Computed values

| Crystal | Symmetry | Functional | Average volume per atom [A^3/atom] |
|---|---|---|---|
| PdNi3 | C2/m | PET-OMat-S (machine-learned potential) | 12 |